[r²SCAN on HSE06 geometries] wurtzite aluminum nitride [P63mc], yttrium replacing aluminum (Y_Al), charge +1, spin 1/2, about Cs symmetry, nucleus: Al with 4 N at 1.85 to 1.91 Å, 1.91 Å from the atom with the most spin, mean of 2 alike (remark: the isotropic part lacks core polarization): isotropic ²⁷Al hyperfine coupling a = -22.7 MHz, axial ²⁷Al hyperfine coupling b (A∥ = a + 2b) = 0.48 MHz
[HSE06 hybrid DFT] alpha-alumina, silver replacing aluminum (Ag_Al), charge +1, spin 1/2, about C1 symmetry, nucleus: Al with 6 O at 1.82 to 1.99 Å, 2.85 Å from the atom with the most spin (remark: the isotropic part lacks core polarization): isotropic ²⁷Al hyperfine coupling a = -7.17 MHz, axial ²⁷Al hyperfine coupling b (A∥ = a + 2b) = 0.41 MHz